{"formula": "SnTi2N2O", "sg": "I4mm", "xc": "LAK", "remark": "doubtful: it includes the strain energy of another functional's geometry", "formation energy [eV per atom]": -1.26}
{"formula": "A15 AuNb3", "xc": "DFT-PBEsol", "formation energy [eV per atom]": -0.13}
{"formula": "ordered Hf0.25Zr0.75O2", "sg": "C2/c, #15", "xc": "DFT-PBEsol", "formation energy [eV per atom]": -3.57}
{"formula": "NiTm3Si3", "sg": "C2/m, #12", "xc": "DFT-PBE", "formation energy [eV per atom]": -0.83}
{"formula": "EuPd2Sn2", "sg": "P4/nmm", "xc": "PBE+U", "formation energy [eV per atom]": -0.71}
{"formula": "GaCu4Ni15", "sg": "P4/mmm, #123", "xc": "DFT-PBE", "formation energy [eV per atom]": -0.02}
{"formula": "MnPbTe2", "sg": "C2/m, #12", "xc": "DFT (LDA)", "remark": "doubtful: it includes the strain energy of another functional's geometry", "formation energy [eV per atom]": -0.10}
{"formula": "InLiI4", "sg": "R-3m, #166", "xc": "optB88-vdW", "formation energy [eV per atom]": -1.00}
{"formula": "GaLi4Ni5", "sg": "P4/m, #83", "xc": "PET-OMat-S (machine-learned potential)", "formation energy [eV per atom]": -0.05}
{"formula": "Zn6As3P", "sg": "R-3m", "xc": "PET-MAD-S 1.6 (machine-learned potential)", "formation energy [eV per atom]": -0.07}
{"formula": "TaReS2Se2", "sg": "P-6m2", "xc": "PET-OMat-S (machine-learned potential)", "remark": "doubtful: it includes the strain energy of another functional's geometry", "formation energy [eV per atom]": -0.50}
{"formula": "PbSi2CGe2", "sg": "Imm2, #44", "xc": "PET-OMat-S (machine-learned potential)", "remark": "doubtful: it relaxed to a cell whose proportions differ from the given one's by over 8%", "formation energy [eV per atom]": 0.42}